Simulation summary

r2SCAN run on cubic Rh (space group Fm-3m, cubic), free-standing 0.76 nm thick (100) film, 4 atomic layers, with 6.9 F atoms/nm² adsorbed in an ordered layer on the top face (remark: magnetic here, unlike the bulk, perhaps spuriously) finished: F height above the topmost atom of the film = 1.54 Å, closest contact distance from adsorbed fluorine to any rhodium atom = 2.08 Å
r2SCAN run on hexagonal MoP (space group P-6m2, hexagonal), free-standing 1.11 nm thick (0001) film, 7 atomic layers, both faces Mo-terminated, with 5.5 F atoms/nm² adsorbed in an ordered layer on the top face (remark: magnetic here, unlike the bulk, perhaps spuriously) finished: F height above the topmost atom of the film = 1.46 Å, closest contact distance from adsorbed fluorine to any molybdenum atom = 2.24 Å
r2SCAN run on cubic AlNi (space group Pm-3m, cubic), free-standing 0.74 nm thick (111) film, 9 atomic layers, both faces Al-terminated, with 7.1 F atoms/nm² adsorbed in an ordered layer on the top face finished: F height above the topmost atom of the film = 1.64 Å, closest contact distance from adsorbed fluorine to any aluminum atom = 1.64 Å